DFT results

With transition-state theory with Eckart tunneling on ωB97M-V//ωB97X-D3(BJ), we obtain for the gas-phase abstraction BCl3 + SiCl3 → BCl2 + SiCl4 a log10 of the ratio of reaction rate to collision rate at 100 °C in the high-pressure limit of -14.3, a log10 of the ratio of reaction rate to collision rate at 200 °C in the high-pressure limit of -12.4, a log10 of the ratio of reaction rate to collision rate at 300 °C in the high-pressure limit of -11.1 and a log10 of the ratio of reaction rate to collision rate at 400 °C in the high-pressure limit of -10.2.
Calculations on the metathesis reaction AlF3 + SiH2I2 → AlF2I + SiH2FI in the gas phase with transition-state theory with Eckart tunneling on ωB97M-V//ωB97X-D3(BJ) (remark: not checked against measurements; overstated, as the saddle lies below the reactants) yield a log10 of the ratio of reaction rate to collision rate at 100 °C in the high-pressure limit of -4.3, a log10 of the ratio of reaction rate to collision rate at 200 °C in the high-pressure limit of -4.4, a log10 of the ratio of reaction rate to collision rate at 300 °C in the high-pressure limit of -4.5 and a log10 of the ratio of reaction rate to collision rate at 400 °C in the high-pressure limit of -4.6.
Calculations on the gas-phase protolysis WCl6 + N2H4 → W(NH2NH)Cl5 + HCl with transition-state theory with Eckart tunneling on ωB97M-V//ωB97X-D3(BJ) (remark: this method missed its lab check on rates) yield a log10 of the ratio of reaction rate to collision rate at 100 °C in the high-pressure limit of -11.2, a log10 of the ratio of reaction rate to collision rate at 200 °C in the high-pressure limit of -9.8, a log10 of the ratio of reaction rate to collision rate at 300 °C in the high-pressure limit of -8.9 and a log10 of the ratio of reaction rate to collision rate at 400 °C in the high-pressure limit of -8.2.
With transition-state theory on rev-vdW-DF2//r²SCAN+rVV10, we obtain for the reaction [C4H10O3P]* + Ru(PhEt)(Et-chd) → [C4H10O3P]Ru(PhEt)* + Et-chd (Ru(PhEt)(Et-chd) = (1-ethyl-1,4-cyclohexadiene)(ethylbenzene)ruthenium) at a full inhibitor layer of butylphosphonic acid (bound by BuPO3H2 → PC4H10O3* + ½ H2; 5.6 per nm²) on bare TiN(100) slab (lateral cell area 1.78 nm², under 10 Pa of gas) (remark: not checked against measurements; from a constrained structure, not a true saddle; with estimated vibrations) a log10 of the reaction probability per impingement at T = 250 °C of -89.9.
Calculations on the reaction O-H* + Hf(NEtMe)4 → O-Hf(NEtMe)3* + HNEtMe (with further changes of bonds; Hf(NEtMe)4 = tetrakis(ethylmethylamido)hafnium) on amorphous SiO2 with 4.1 OH per 100 Å² of surface (lateral cell area 1.45 nm², under 10 Pa of gas) with transition-state theory on ωB97M-V//r²SCAN+rVV10 (remark: r2SCAN+rVV10 missed its lab check on sticking probabilities; an upper limit; no saddle was found; one patch of a glass that a learned potential made; the slab has a lower form) yield a log10 of the reaction probability per impingement at T = 250 °C of 0.0.
With transition-state theory with Eckart tunneling on ωB97M-V//ωB97X-D3(BJ), we obtain for the oxidative addition IrH(CO)3(g) + HCl(g) → IrH2Cl(CO)3(g) (remark: this method missed its lab check on rates; may be far slower at low pressure) a log10 of the ratio of reaction rate to collision rate at 100 °C in the high-pressure limit of -9.4, a log10 of the ratio of reaction rate to collision rate at 200 °C in the high-pressure limit of -8.2, a log10 of the ratio of reaction rate to collision rate at 300 °C in the high-pressure limit of -7.5 and a log10 of the ratio of reaction rate to collision rate at 400 °C in the high-pressure limit of -6.9.
With transition-state theory on rev-vdW-DF2//r²SCAN+rVV10, we obtain for the reaction MoCl5 → MoCl4* + Cl* (with one of the surface's O pulled off it and onto the Mo in the product's settled form) on amorphous Ta2O5 with 4.7 OH per 100 Å² of surface (lateral cell area 1.27 nm², under 10 Pa of gas) (remark: this method missed its lab check on sticking probabilities; a higher saddle may lie on the way; an upper limit; no saddle was found; one patch of a glass that a learned potential made; other bonds change too; the slab has a lower form) a log10 of the reaction probability per impingement at T = 250 °C of 0.0.
Calculations on the gas-phase silylation Ir(EtCp)(chd) + SiH4 → Ir(SiH3)(chd) + EtCpH (EtCpH: 1-ethylcyclopentadiene, chd: 1,3-cyclohexadiene) with transition-state theory with Eckart tunneling on ωB97M-V//ωB97X-D3(BJ) (remark: not checked against measurements; in ωB97M-V at 300 °C it's limited by the products' separation, so only an upper bound; part of the path wasn't followed, so the barrier may be higher) yield a log10 of the ratio of reaction rate to collision rate at 100 °C in the high-pressure limit of -27.2, a log10 of the ratio of reaction rate to collision rate at 200 °C in the high-pressure limit of -20.8, a log10 of the ratio of reaction rate to collision rate at 300 °C in the high-pressure limit of -16.7 and a log10 of the ratio of reaction rate to collision rate at 400 °C in the high-pressure limit of -13.8.
With transition-state theory with Eckart tunneling on ωB97M-V//ωB97X-D3(BJ), we obtain for the gas-phase silylation Ru(CH3)Cp(CO)2 + SiH4 → Ru(SiH3)(CH3)(CO)2 + CpH (remark: not checked against measurements; part of the path wasn't followed, so the barrier may be higher) a log10 of the ratio of reaction rate to collision rate at 100 °C in the high-pressure limit of -26.5, a log10 of the ratio of reaction rate to collision rate at 200 °C in the high-pressure limit of -21.7, a log10 of the ratio of reaction rate to collision rate at 300 °C in the high-pressure limit of -18.5 and a log10 of the ratio of reaction rate to collision rate at 400 °C in the high-pressure limit of -16.2.
With transition-state theory with Eckart tunneling on ωB97M-V//ωB97X-D3(BJ) (ωB97X-V for some structures), we obtain for the gas-phase reaction MoOF4 + cyclo[NHSiH2NHSiH2] → MoO(cyclo[NSiH2NHSiH2])F3 + HF (second reactant: a molecular model of a silazane ring of two Si; surface modeled: silicon nitride) (remark: not checked against measurements; a structure keeps a stray imaginary mode) a log10 of the ratio of reaction rate to collision rate at 100 °C in the high-pressure limit of -8.1, a log10 of the ratio of reaction rate to collision rate at 200 °C in the high-pressure limit of -7.5, a log10 of the ratio of reaction rate to collision rate at 300 °C in the high-pressure limit of -7.2 and a log10 of the ratio of reaction rate to collision rate at 400 °C in the high-pressure limit of -6.9.
Calculations on the reaction SiH(NMe2)3 → Si(NMe2)3* + H* (SiH(NMe2)3 = tris(dimethylamino)silane) at a full inhibitor layer of butanethiol (bound by BuSH → C4H9* + S* + ½ H2; 2.7 per nm²), less one molecule per cell, on clean (110) surface of tungsten (lateral cell area 1.48 nm², under 10 Pa of gas) with transition-state theory on rev-vdW-DF2//r²SCAN+rVV10 (remark: not checked against measurements; the inhibitors move aside, over an unknown barrier; with estimated vibrations) yield a log10 of the reaction probability per impingement at T = 250 °C of 0.0.
With transition-state theory with Eckart tunneling on ωB97M-V//ωB97X-D3(BJ), we obtain for CH3OH oxidative addition at the rhodium center of Rh(acac)(CO) yielding RhH(CH3O)(acac)(CO) in the gas phase (acac: acetylacetonate) (remark: this method missed its lab check on rates; may be far slower at low pressure) a log10 of the ratio of reaction rate to collision rate at 100 °C in the high-pressure limit of -7.8, a log10 of the ratio of reaction rate to collision rate at 200 °C in the high-pressure limit of -7.4, a log10 of the ratio of reaction rate to collision rate at 300 °C in the high-pressure limit of -7.0 and a log10 of the ratio of reaction rate to collision rate at 400 °C in the high-pressure limit of -6.8.
With transition-state theory with Eckart tunneling on ωB97M-V//ωB97X-D3(BJ), we obtain for the gas-phase ligand exchange via proton transfer TiBr4 + HN(CH3)2 → Ti(N(CH3)2)Br3 + HBr (remark: this method missed its lab check on rates) a log10 of the ratio of reaction rate to collision rate at 100 °C in the high-pressure limit of -10.3, a log10 of the ratio of reaction rate to collision rate at 200 °C in the high-pressure limit of -9.1, a log10 of the ratio of reaction rate to collision rate at 300 °C in the high-pressure limit of -8.4 and a log10 of the ratio of reaction rate to collision rate at 400 °C in the high-pressure limit of -7.8.
Calculations on the gas-phase reaction MoCl5 + B(OH)(OSiH3)2 → Mo(OB(OSiH3)2)Cl4 + HCl (second reactant: a molecular model of boron's hydroxyl; surface modeled: silica) with transition-state theory with Eckart tunneling on ωB97M-V//ωB97X-D3(BJ) (remark: not checked against measurements) yield a log10 of the ratio of reaction rate to collision rate at 100 °C in the high-pressure limit of -9.8, a log10 of the ratio of reaction rate to collision rate at 200 °C in the high-pressure limit of -9.1, a log10 of the ratio of reaction rate to collision rate at 300 °C in the high-pressure limit of -8.7 and a log10 of the ratio of reaction rate to collision rate at 400 °C in the high-pressure limit of -8.4.
With transition-state theory with Eckart tunneling on ωB97M-V//ωB97X-D3(BJ), we obtain for the gas-phase oxidative addition WCp2 + CH3OH → WH(CH3O)Cp2 (remark: this method missed its lab check on rates; needs a change of spin, so may be far slower; may be far slower at low pressure; strong spin-orbit coupling is left out) a log10 of the per-collision reaction probability for the singlet pathway at 100 °C in the high-pressure limit of -9.8, a log10 of the per-collision reaction probability for the singlet pathway at 200 °C in the high-pressure limit of -9.1, a log10 of the per-collision reaction probability for the singlet pathway at 300 °C in the high-pressure limit of -8.6 and a log10 of the per-collision reaction probability for the singlet pathway at 400 °C in the high-pressure limit of -8.2.
Calculations on the reaction Mo(C6H6)2 → Mo(C6H6)* + C6H6 on amorphous WO3, OH coverage 4.1 nm⁻² (native WOx model) (lateral cell area 1.46 nm², under 10 Pa of gas) with transition-state theory on rev-vdW-DF2//r²SCAN+rVV10 (remark: this method missed its lab check on sticking probabilities; a lower path may exist; a structure isn't fully relaxed; an upper limit; from a constrained structure, not a true saddle; may be too low, as electrons probably enter the slab's coarsely sampled conduction band; one patch of a glass that a learned potential made; with estimated vibrations) yield a log10 of the reaction probability per impingement at T = 250 °C of -3.8.